{"formula": "Ta2VC3", "sg": "Immm", "case": "(001) surface, 4.6 Å film", "xc": "DFT-r2SCAN", "density of states within about 0.2 eV of the Fermi level [states/eV per atom]": 0.666}
{"formula": "orthorhombic Nb2WCN2", "sg": "Amm2, #38", "xc": "SevenNet-l3i5 (machine-learned potential)", "lowest optical phonon at the zone centre (negative if imaginary) [cm⁻¹]": 90.02}
{"formula": "MgS", "case": "(001) film, about 10 Å thick, with Mn for the outermost Mg", "xc": "DFT-PBEsol", "magnetic moment [μB/atom]": 1.22}
{"formula": "hexagonal TaMoC2", "sg": "P-6m2, #187", "case": "niobium incorporated on the tantalum sublattice (Nb_Ta), 25% Nb", "xc": "rSCAN", "density of states within about 0.4 eV of the Fermi level [states/eV per atom]": 0.481}
{"formula": "rhombohedral GeSiCSn", "sg": "R3m, #160", "case": "(11-20) facet, 7.4 Å film", "xc": "DFT-PBEsol", "ionization potential [eV]": 4.54}
{"formula": "rhombohedral AlCu", "sg": "R-3m, #166", "case": "(10-10) facet, 6.4 Å film", "xc": "DFT-PBE", "work function [eV]": 4.23}
{"formula": "orthorhombic ScTaB4", "sg": "Pmmm, #47", "case": "neutral hydrogen at an interstitial site (H_i), 24-atom cell, from the pure elements", "xc": "optB88-vdW", "remark": "doubtful: it includes the strain energy of another functional's geometry", "formation energy [eV]": 1.56}
{"formula": "GeYSbTe4", "case": "neutral Sb vacancy in a sheet, 28-atom cell", "xc": "DFT-PBE", "remark": "doubtful", "work function [eV]": 5.14}
{"formula": "cubic CsHg2", "sg": "Fd-3m, #227", "xc": "DFT-PBE", "lattice constant a [Å]": 9.773}
{"formula": "calcite-type cadmium carbonate", "case": "boron incorporated on the carbon sublattice (B_C), 16.7% B", "xc": "DFT-PBEsol", "remark": "doubtful: the moment doesn't fit the electron count, so bands are partly filled on this k-mesh", "calculated widest gap near the Fermi level [eV]": 2.724, "calculated gap between filled and empty levels [eV]": 0.000}
{"formula": "rhombohedral ZrTaCN", "sg": "R3m, #160", "case": "niobium incorporated on the tantalum sublattice (Nb_Ta), under +4.5% of biaxial strain in the (0001) plane, 25% Nb", "xc": "DFT-PBE", "density of states within about 0.4 eV of the Fermi level [states/eV per atom]": 0.346}
{"formula": "trigonal Cd2PI", "sg": "P3m1, #156", "case": "(11-20) facet, 6.5 Å film", "xc": "HSE06@PBE", "electron affinity [eV]": 3.54}